Calculated properties

crystal; space group; system; method; remark; result
VO2; P6_3mc; -; r2SCAN+D3(BJ); -; "electronic DOS in a window of about ±0.2 eV centered on the Fermi energy 0.549 states/eV per atom; degree of spin polarisation around EF 100 %; largest single-site spin moment (m_max) 0.904 μB"
Hf2NbC2N; I4mm; on the lattice of Hf2ZrC2N; r2SCAN meta-GGA; -; "electronic DOS in a window of about ±0.2 eV centered on the Fermi energy 0.291 states/eV per atom; direction-averaged ωp 5.683 eV; ab-plane unscreened plasma frequency 6.377 eV; bare c-axis plasma frequency ωp,c 3.943 eV; ρ × λ (directional average) 11.29 10⁻¹⁶ Ω m²; ρλ figure of merit for basal-plane transport 9.417 10⁻¹⁶ Ω m²"
TiMo2CN2; I4mm; -; HSE03; -; electronic DOS in a window of about ±0.2 eV centered on the Fermi energy 0.269 states/eV per atom
Ga3AlN3Sb; R3m; -; r2SCAN meta-GGA; -; electronic DOS in a window of about ±0.2 eV centered on the Fermi energy 0.243 states/eV per atom
BaSr3Zn2; P4mm; -1% uniaxial strain along [001]; HSE06 hybrid DFT; -; "electronic DOS in a window of about ±0.2 eV centered on the Fermi energy 0.846 states/eV per atom; energy relative to the unstrained structure 0.432 meV per atom; longitudinal stress in uniaxial tension (+) or compression (−) -0.285 GPa"
CoPdNi4; Cmmm; +1.5% biaxial strain in the (001) plane; r2SCAN+rVV10; -; "electronic DOS in a window of about ±0.2 eV centered on the Fermi energy 1.052 states/eV per atom; degree of spin polarisation around EF -71.15 %; largest single-site spin moment (m_max) 2.116 μB"
CrFeCoPb; F-43m; cell parameters taken from CrFeCoGe; SCAN; -; "electronic DOS in a window of about ±0.2 eV centered on the Fermi energy 0.480 states/eV per atom; average Fermi velocity 3.013 10⁵ m/s; degree of spin polarisation around EF 58.31 %; largest single-site spin moment (m_max) 2.048 μB"
HfRhNiCu; Pmmm; -; OFR2; -; "electronic DOS in a window of about ±0.2 eV centered on the Fermi energy 0.281 states/eV per atom; average Fermi velocity 2.951 10⁵ m/s"
body-centered cubic Mo; -; -0.8% biaxial strain parallel to (110); HSE06 hybrid DFT; -; "electronic DOS in a window of about ±0.2 eV centered on the Fermi energy 0.444 states/eV per atom; average Fermi velocity 9.726 10⁵ m/s"
IrGe; P2_13; -; TM; doubtful: the cell isn't fully relaxed; electronic DOS in a window of about ±0.2 eV centered on the Fermi energy 0.163 states/eV per atom
Al2GeO; I-42d; -; DFT (PBEsol); -; electronic DOS in a window of about ±0.2 eV centered on the Fermi energy 0.087 states/eV per atom
Y2CuAu; Fm-3m; -; HSE06 hybrid DFT; -; "electronic DOS in a window of about ±0.2 eV centered on the Fermi energy 0.409 states/eV per atom; average Fermi velocity 6.237 10⁵ m/s"
FeSi-type PtAl; -; -0.8% biaxial strain parallel to (111); SCAN; -; electronic DOS in a window of about ±0.2 eV centered on the Fermi energy 0.182 states/eV per atom
Hf5C; R-3m; -; optPBE-vdW; -; electronic DOS in a window of about ±0.2 eV centered on the Fermi energy 1.034 states/eV per atom
Zr3PtGa5; P-62m; -; rev-vdW-DF2; -; electronic DOS in a window of about ±0.2 eV centered on the Fermi energy 0.578 states/eV per atom
LaHf2Zn; P4/mmm; -; HSE06 hybrid DFT; -; "electronic DOS in a window of about ±0.2 eV centered on the Fermi energy 0.529 states/eV per atom; average Fermi velocity 3.573 10⁵ m/s"